First-principles data

Crystal	Symmetry	Method	Result
TaCrIr₂	I4/mmm, #139	r²SCAN	nearest neighbours (Cr–Ir) 2.73 Å; nearest neighbours (Ta–Ir) 2.73 Å
Ac3ONSe2	C2/m	r2SCAN+rVV10	nearest neighbours (Ac–N) 2.32 Å; nearest neighbours (Ac–O) 2.52 Å; nearest neighbours (Ac–Se) 3.08 Å
SrCoZn₂Ga	P4/mmm, #123	r²SCAN	nearest neighbours (Co–Ga) 2.27 Å; nearest neighbours (Co–Zn) 2.34 Å; nearest neighbours (Sr–Zn) 3.26 Å
Hf₃NbZn₈	R3m, #160	r²SCAN	nearest neighbours (Zn–Zn) 2.54 Å; nearest neighbours (Hf–Zn) 2.95 Å; nearest neighbours (Nb–Zn) 2.95 Å
WMn₂Pt₉	P4/mmm, #123	r²SCAN	nearest neighbours (Mn–Pt) 2.73 Å; nearest neighbours (Pt–Pt) 2.74 Å; nearest neighbours (W–Pt) 2.74 Å
YCoSb	Pnma, #62	r²SCAN	nearest neighbours (Co–Sb) 2.59 Å; nearest neighbours (Y–Co) 2.93 Å
La2Rh4AsP3	P-4m2	r²SCAN	nearest neighbours (Rh–P) 2.40 Å; nearest neighbours (Rh–As) 2.41 Å; nearest neighbours (La–As) 3.18 Å
La₄CuSn₈	Pmm2, #25	r²SCAN	nearest neighbours (Cu–Sn) 2.55 Å; nearest neighbours (Sn–Sn) 2.88 Å; nearest neighbours (La–Sn) 3.30 Å
SrAuVTe3	P21/m	r2SCAN+rVV10	nearest neighbours (Au–Te) 2.73 Å; nearest neighbours (V–Te) 2.78 Å; nearest neighbours (Sr–Te) 3.30 Å
RbBeAs	C2/m, #12	r2SCAN+rVV10	nearest neighbours (Be–As) 2.21 Å; nearest neighbours (Rb–Be) 3.33 Å
Pa₆CBr₁₅	Im3̄m, #229	r2SCAN+rVV10	nearest neighbours (Pa–C) 2.52 Å; nearest neighbours (Pa–Br) 2.85 Å
PbZnO₂	Pmn2₁, #31	r2SCAN+rVV10	nearest neighbours (Zn–O) 1.93 Å; nearest neighbours (Pb–O) 2.24 Å